Calculated properties

orthorhombic FeCoNi (No. 44) by PET-OMat-S (machine-learned potential) (remark: without LO-TO splitting) -> top zone-centre optical mode 255 1/cm
monoclinic K2Pt4Se3S3 (No. 8) by DFT-PBE -> average distance between K and its 6 nearest neighbours 3.416 Å
C54 titanium digermanide, (001)-oriented surface, 10.9 Å thick film by WC (remark: doubtful: it includes the strain energy of another functional's geometry) -> surface energy 1.74 J/m2
2H-silicon carbide, (10-10)-oriented surface, H-capped slab of thickness 8.0 Å by DFT-PBEsol -> centre-to-centre vertical distance between the film's highest and lowest atoms other than hydrogen 6.185 Å, shortest distance between non-H atoms 1.876 Å
B2 TiZn (No. 221), (110)-oriented surface, 8.8 Å thick film by PET-MAD-S 1.6 (machine-learned potential) -> surface energy 2.02 J/m2
rhombohedral GeSi5C5Sn (No. 146), point defect B_Si (site 2 of 3), 1/10 substitution by DFT-r2SCAN -> unit-cell parameter a 5.645 Å, unit-cell edge length c 16.02 Å, mean dopant-site bond length (CN = 3) 1.697 Å, volumetric strain based on volume per atom -2.934 %
rhombohedral Mg3Zn2O5 (No. 166), point defect Al_Zn, 1/8 substitution by DFT-PBEsol -> energy of substitution -1.59 eV
Mn3Ni6InGa2 (P-3m1) by DFT-PBE -> unit-cell parameter a 4.154 Å, unit-cell edge length c 10.27 Å, volumetric mass density 8.346 g cm⁻³, mean NN distance 2.485 Å, min. internuclear distance 2.446 Å